First-principles data

## CaH2F2 (space group Pa-3)
DFT (r2SCAN) results
ΔHf: -2.41 eV atom⁻¹

## BaMgTe2 (space group R-3m)
r2SCAN+rVV10 results
theoretical density: 5.11 g cm⁻³
energy relative to competing phases: 97 meV/atom
cohesive energy of the solid: 3.74 eV atom⁻¹

## LaCu3BeSi (space group P-6m2)
DFT (PBEsol) results
magnetic moment: 0.00 μB/atom

## LaCuGe3 (space group I4mm)
DFT (r2SCAN) results
ΔHf: -0.44 eV atom⁻¹